{"formula": "GdHBrF", "sg": "R-3m", "xc": "r2SCAN+rVV10", "average volume per atom [Å³/atom]": 17}